DFT results

Ti at the coincidence interface of Ir(111) with Ti(0001), most stable site, one solute atom per 1.02 nm², matched at 16:13 surface cells, rotated by 13.9°, Ti strained by 2.7% and 2.7%
functional: r²SCAN
remark: an idealized interface, with no sites tried inside the Ti; the interface's composition is only metastable
minimum Ti-Ir distance from the solute: 2.69 angstrom
Bader charge on the Ti solute atom: 1.61 e
μ_Hirshfeld(Ti solute): 0.00 Bohr magnetons
Voronoi volume VV of solute Ti: 14.3 Å³

Ti substituting for Ir at the coincidence interface of IrAl(110) with O-terminated α-quartz SiO2(0001), most stable site, one solute atom per 1.27 nm², matched at 10:6 surface cells, rotated by 0°, SiO2 strained by 1.4% and -0.6%
functional: r²SCAN
remark: an idealized interface, with no sites tried inside the SiO2; the partner has distorted; the host has moments that may be an artifact
minimum Ti-Ir distance from the solute: 2.62 angstrom
minimum Ti-O distance from the solute: 2.80 angstrom
minimum Ti-Al distance from the solute: 3.02 angstrom
Bader charge on the Ti solute atom: 1.64 e
μ_Hirshfeld(Ti solute): 0.00 Bohr magnetons
Voronoi volume VV of solute Ti: 17.5 Å³